Simulation summary

Compound & Case & Theory & Remark & Additional specific resistance due to the solute [fΩ m²] & Area-normalized resistance [fΩ m²] & Mean electron reflection probability [%] & Landauer G/A [×10¹⁵ S/m²] \\
\hline
N at the Σ11 (113)[1$\bar{1}$0] STGB in fcc Rh & interstitial, 8.35 solute atoms per nm² & r²SCAN + Landauer transport & this method missed its lab check on pure metals' clean boundaries; may not be converged & 0.323 & 0.517 & 54.9 & 1.061 \\
Σ7(321)[$\bar{1}$11] symmetric tilt GB of CsCl-type NiAl with S replacing Ni & 3.26 solute atoms per nm² & r²SCAN + Landauer transport & this method missed its lab check on pure metals' clean boundaries; the solute changed the boundary's structure; may not be converged & 0.736 & 1.48 & 60.7 & 0.4113 \\
Sn at the Σ5 (210)[001] symmetric tilt grain boundary of Ir (fcc) & substituting for Ir, 3.03 solute atoms per nm² & PBEsol + Landauer transport & the same calculation in r2SCAN missed its lab check on pure metals' clean boundaries; may not be converged & 0.169 & 0.617 & 56.0 & 0.9079 \\
S impurity at the hcp Ru (10$\bar{1}$2)[1$\bar{2}$10] symmetric tilt GB & substituting for Ru, 1.46 solute atoms per nm² & r²SCAN + Landauer transport & this method missed its lab check on pure metals' clean boundaries; may not be converged & 0.039 & 0.584 & 50.4 & 0.8641 \\